{"formula": "Ni₂CoMoO₆", "sg": "P-1", "xc": "r2SCAN+U", "maximum local magnetic moment [μB]": 2.58, "net magnetization [T]": 0.11, "E(lowest non-FM order) − E(FM) [meV per magnetic atom]": -27}
{"formula": "FeIn₂Si", "sg": "Cmcm", "xc": "DFT (r2SCAN)", "maximum local magnetic moment [μB]": 1.63, "net magnetization [T]": 0.00, "absolute value of the spin polarization at EF [%]": 0.00, "E(lowest non-FM order) − E(FM) [meV per magnetic atom]": -85}
{"formula": "MnRh2S4", "sg": "Fd-3m", "xc": "r2SCAN+rVV10", "maximum local magnetic moment [μB]": 4.00, "net magnetization [T]": 0.00, "E(lowest non-FM order) − E(FM) [meV per magnetic atom]": -73.9}
{"formula": "V2MoO6", "sg": "P21/c", "xc": "r2SCAN+U", "maximum local magnetic moment [μB]": 1.03, "net magnetization [T]": 0.50, "E(lowest non-FM order) − E(FM) [meV per magnetic atom]": 11}
{"formula": "Mg₃VO₄", "sg": "R-3m", "xc": "DFT (r2SCAN)", "maximum local magnetic moment [μB]": 2.09, "net magnetization [T]": 0.00, "E(lowest non-FM order) − E(FM) [meV per magnetic atom]": -364}
{"formula": "CuPd₂F₆", "sg": "P2₁/c", "xc": "DFT (r2SCAN)", "maximum local magnetic moment [μB]": 0.74, "net magnetization [T]": 0.00, "E(lowest non-FM order) − E(FM) [meV per magnetic atom]": -30}
{"formula": "Ba₃SrV₂W₂O₁₂", "sg": "R-3", "xc": "r2SCANh", "maximum local magnetic moment [μB]": 1.86, "net magnetization [T]": 0.00, "E(lowest non-FM order) − E(FM) [meV per magnetic atom]": -134}
{"formula": "Ca2MnAlSi2", "sg": "P-3m1", "xc": "DFT (r2SCAN)", "maximum local magnetic moment [μB]": 3.79, "net magnetization [T]": 0.00, "absolute value of the spin polarization at EF [%]": 0.00, "E(lowest non-FM order) − E(FM) [meV per magnetic atom]": -79}